Relaxed structures from a DFT study of the reaction NiCp(NO)* → Ni(cyclo[CCHCHCHCH])(NO)* + H* on Ni-terminated δ-Ni2Si(100) (axes b < a < c) precovered with 5.7 CH3 per nm²

They can include metastable forms and reference structures, such as a clean host or a free molecule. Learned potentials proposed many of the starting structures, and made any amorphous part.

A slab (C6H18Ni48Si24), relaxed in rev-vdW-DF2 with the first 32 atoms held:
96
Lattice="10.2355 0 0 -0.551 10.2207 0 0 0 25" pbc="T T F"
Ni 0.311 1.679 6
Ni 7.85 4.234 6
Ni 5.154 6.789 6
Ni 2.457 9.344 6
Ni 4.737 0.949 6.646
Ni 2.041 3.504 6.646
Ni 9.58 6.059 6.646
Ni 6.883 8.614 6.646
Si 9.008 0.055 6.872
Si 6.311 2.61 6.872
Si 3.615 5.165 6.872
Si 0.918 7.72 6.872
Si 2.542 1.332 7.232
Si -0.155 3.887 7.232
Si 7.384 6.443 7.232
Si 4.687 8.998 7.232
Ni 8.507 2.226 7.459
Ni 5.81 4.782 7.459
Ni 3.114 7.337 7.459
Ni 0.417 9.892 7.459
Ni 6.777 0.401 8.104
Ni 4.081 2.956 8.104
Ni 1.384 5.511 8.104
Ni 8.923 8.067 8.104
Ni 0.762 2.154 8.508
Ni 8.3 4.709 8.508
Ni 5.604 7.264 8.508
Ni 2.907 9.819 8.508
Ni 9.268 0.329 9.154
Ni 6.571 2.884 9.154
Ni 3.874 5.439 9.154
Ni 1.178 7.994 9.154
Si 4.992 1.214 9.367
Si 2.293 3.77 9.357
Si 9.831 6.327 9.366
Si 7.135 8.881 9.377
Si 8.739 2.47 9.79
Si 6.049 5.033 9.789
Si 3.352 7.589 9.789
Si 0.648 10.137 9.79
Ni 2.779 1.582 9.957
Ni 0.082 4.138 9.957
Ni 7.621 6.693 9.984
Ni 4.925 9.248 9.984
Ni 4.511 3.418 10.533
Ni 1.822 5.966 10.533
Ni 7.199 0.841 10.566
Ni 9.339 8.512 10.566
Ni 0.364 1.735 10.975
Ni 7.904 4.283 10.986
Ni 5.206 6.844 10.991
Ni 2.503 9.401 10.986
Ni 4.705 0.895 11.62
Ni 1.996 3.457 11.615
Ni 9.527 6.023 11.62
Ni 6.849 8.578 11.634
Si 6.255 2.539 12.111
Si 3.547 5.094 12.13
Si 0.85 7.66 12.11
Ni 8.498 2.203 12.233
Ni 5.788 4.755 12.241
Ni 3.088 7.314 12.241
Ni 0.394 9.882 12.233
Si 8.384 10.199 12.153
Si 2.546 1.338 12.376
Si -0.15 3.891 12.375
Si 7.383 6.455 12.415
Si 4.7 8.997 12.415
Ni 4.09 2.962 12.853
Ni 1.39 5.522 12.853
Ni 6.774 0.433 12.969
Ni 8.955 8.065 12.969
C 1.893 0.637 14.076
H 8.635 2.393 14.118
C 9.417 3.206 14.076
H 5.899 4.905 14.111
C 6.682 5.722 14.075
H 3.229 7.435 14.111
C 4 8.262 14.075
H 0.575 10.031 14.119
H 2.763 0.253 14.625
H 1.449 1.476 14.626
H 0.042 2.813 14.631
H 8.982 4.055 14.619
H 7.537 5.324 14.634
H 6.244 6.561 14.63
H 4.86 7.874 14.636
H 3.552 9.096 14.628
C 6.613 0.448 14.912
C 8.986 7.898 14.912
H 5.578 0.64 15.231
H 9.239 6.875 15.227
H 7.267 1.228 15.332
H 7.986 8.165 15.286
H 9.728 8.595 15.332
H 6.388 9.685 15.283
